Computed values

Compound  Symmetry  System  Functional  Strain energy per atom [meV per atom]  Average in-plane stress (tensile positive) [GPa]
Al2NP  P3m1  +0.5% biaxial strain in the (0001) plane  vdW-DF2  0.492  1.047